Computed values

isolated Ga adatom on Al(100) | r²SCAN+rVV10 | distance to the nearest Al atom (at the easiest hop's saddle): 2.68 Å | height above the clean surface's outermost atom (at the easiest hop's saddle): 2.19 Å | magnitude of its Hirshfeld spin moment (at the easiest hop's saddle): 0.00 μB